Task: estimate the PBEsol result for Te at the Cu(111)/β-Si3N4(0001) coincidence interface (solute coverage 1 atom per 0.50 nm², 9:1 coincidence cell, 0° rotation, Si3N4 strained -0.3% and -0.3%) (remark: the same calculation in r2SCAN missed its lab check; an idealized interface, with no sites tried inside the Si3N4; the conductor would break within itself first; the fracture surfaces are metastable).
Answer: Rice-Wang change in work of separation per solute atom, solute on the Cu fracture surface (negative if embrittling) -2.01 eV

Task: estimate the LDA result for tetragonal (P42/nmc) ZrO2 with La on 3.12% of the cation sites, Sc on 3.12% of the cation sites and compensating vacancies on 1.56% of the O sites (stress-free, one quasi-random Zr30LaScO63 cell) (remark: the same calculation in r2SCAN+rVV10 missed its lab check).
Answer: one third of the trace of the static dielectric tensor at fixed strain 39.5, smallest principal static relative permittivity, strain-clamped 22.5, middle eigenvalue of the static dielectric tensor at fixed strain 46.3 and greatest principal value of the static relative permittivity tensor at zero strain change 49.8